Ca5Au4Ge (110) (P4/mmm), 10.0 Å thick layer / DFT (r2SCAN) / E_surf: 0.70 J m⁻²
La2Cu4Ga3Sn (C222), substitutional Au impurity at the Ga site (Au_Ga) (5-fold site), on 1 of 9 sublattice sites / DFT (PBEsol) / D(E) averaged from about 0.4 eV below to about 0.4 eV above EF: 0.528 states/eV per atom